Computed values

Compound  Space group  Method  Result
calcium ferrite-type Ti₂NaO₄(001) surface  -  r2SCAN  γ_surf 0.84 J/m^2
In₂AgTe₃I  P1, no. 1  r²SCAN+rVV10  heat of formation -0.37 eV per atom
Zn2V3O8  P63mc  HSE06  calculated direct gap E_g^dir 2.41 eV; density ρ 4.97 g/cm³; formation energy with respect to competing phases 67 meV per atom
titanium germanide (Ti₃Ge)  I4̄, no. 82  r²SCAN+DMFT at 600 K with a fixed double counting  magnetic-ion character at the poorer band edge in DMFT, set to 0 if gapless or if a wide band determines the gap 0.00 %